formation of cyclo[CCHCH$_2$CHCHCHCHCH]* and H* from cyclo[CH$_2$CHCHCHCHCHCHCH]* on the Rh(100) facet by r2SCAN+rVV10//rev-vdW-DF2 (remark: the same calculation in rev-vdW-DF2 missed its lab check) → energy barrier for the surface reaction from the adsorbed initial state 0.65 eV
reaction Ir(MeCp)(cod)* → Ir(cyclo[C(CH2)CHCHCHCH])(cod)* + H* on Ir(211), cod: 1,5-cyclooctadiene by RPBE//rev-vdW-DF2 (remark: an adsorbate's ring lies on the surface, and has nearly left its metal) → energy barrier for the surface reaction from the adsorbed initial state 0.62 eV
reaction CH3C(CH2)CH2* → tmm* + H* on Al/Ru-terminated RuAl(110), tmm: trimethylenemethane by rev-vdW-DF2 (remark: this method missed its lab check; a stray imaginary mode, so a lower structure may lie near) → energy barrier for the surface reaction from the adsorbed initial state 0.60 eV
CH$_3$OH* dissociation to CH$_2$OH* + H* on O/Mo(110) with 8.0 O atoms/nm², periodic surface cell of 1.12 square nanometres by r2SCAN+rVV10//rev-vdW-DF2 (remark: the same calculation in rev-vdW-DF2 missed its lab check on clean surfaces' barriers) → energy barrier for the surface reaction from the adsorbed initial state 1.12 eV, reverse activation energy relative to the separately adsorbed products 1.16 eV, TS energy shift, covered minus clean surface, gas-referenced 0.32 eV
reaction Ru(cymene)(tmm)* → Ru(cyclo[C(C(CH3)2)CHCHC(CH3)CHCH])(tmm)* + H* on Ru(0001) precovered with 3.8 NH per nm², 1.59 nm² cell, cymene: p-cymene, tmm: trimethylenemethane by optB88-vdW//rev-vdW-DF2 (remark: the same calculation in rev-vdW-DF2 missed its lab check on clean surfaces' barriers) → energy barrier for the surface reaction from the adsorbed initial state 0.46 eV, TS energy shift, covered minus clean surface, gas-referenced 0.96 eV
reaction Hf(N(CH3)2)2(NH3)* → Hf(HN(CH3)2)(N(CH3)2)(NH2)* on Hf/N-terminated HfN(100) by rev-vdW-DF2 (remark: this method missed its lab check; further bonds break past the saddle) → energy barrier for the surface reaction from the adsorbed initial state 0.97 eV
AlH(CH$_3$)$_2$* dissociation to Al(CH$_3$)$_2$* and H* on the Al/Ni-terminated NiAl(110) surface at a preadsorbed Cl coverage of 7.5 nm⁻², periodic surface cell of 0.94 square nanometres by r2SCAN+rVV10//rev-vdW-DF2 (remark: the same calculation in rev-vdW-DF2 missed its lab check on clean surfaces' barriers; the layer rearranges into a higher form than its reference, and a lower one may exist; the saddle has no imaginary mode on a rigid slab; the saddle is mainly another motion than the bond's breaking) → energy barrier for the surface reaction from the adsorbed initial state 0.14 eV, reverse activation energy relative to the separately adsorbed products 0.37 eV
reaction Al(C2H5)(acac)* → Al(C2H5)* + acac* on Al/Cu-terminated η2-CuAl(001) (axes b < c < a), acac: acetylacetonate by r2SCAN+rVV10//rev-vdW-DF2 (remark: the same calculation in rev-vdW-DF2 missed its lab check) → energy barrier for the surface reaction from the adsorbed initial state 1.96 eV
cleavage of CH$_3$N* into CH$_2$N* and H* on the Al/Cu-terminated (101) surface of θ-phase CuAl$_2$ by RPBE//rev-vdW-DF2 → energy barrier for the surface reaction from the adsorbed initial state 1.48 eV